Simulation summary

compound; system; theory; remark; energy of the transition state less that on the clean surface, both relative to the gas [eV]
SiH4* → SiH3* + H* on Mo(110) already carrying 4.5 × 10¹⁴ N(CH3)2/cm²; in-plane cell area 1.12 nm²; optB88-vdW//rev-vdW-DF2; "the same calculation in rev-vdW-DF2 missed its lab check on clean surfaces' barriers; the layer rearranges into a higher form than its reference, and a lower one may exist; the clean surface's value is doubtful"; 1.55